| Crystal | Symmetry | Method | Average volume per atom [Å3/atom] |
|---|---|---|---|
| Be2GeSiAs4 | No. 82 | SCAN0 | 18.9 |
| BaSr3Pd2Au intermetallic | No. 160 | PET-OMAD-S (machine-learned potential) | 29.8 |
| MgBeZn2Te4 | Pm | vdW-DF2 | 30.9 |
| Ti4Ir4Si3Ge | No. 6 | HSE06 | 14.5 |
| BaSrTa2Ir2 intermetallic | No. 99 | PET-MAD-S 1.6 (machine-learned potential) | 27.3 |
| Ag2GeS2Se | No. 36 | HSE06 | 23.9 |
| lithium palladium zinc oxide (Li2PdZnO4) | No. 10 | MACE-MPA-0 (machine-learned potential) | 9.8 |
| Pd2Co3NiSn8 intermetallic | No. 1 | MACE-MPA-0 (machine-learned potential) | 19.0 |
| Ag3Al intermetallic | No. 187 | r2SCAN | 16.8 |
| Mg6RhBi2 intermetallic | No. 189 | PBEsol | 22.4 |
| tantalum platinum telluride (TaPtTe5) | No. 63 | rev-vdW-DF2 | 28.0 |
| SrBiCuS2Se | No. 63 | PBEsol | 23.3 |